DFT results

When Rb2Cd2OSe2 in C2/m is calculated with DFT-PBEsol, the lowest zone-centre optic mode frequency (negative when imaginary) is 59.07 cm^-1.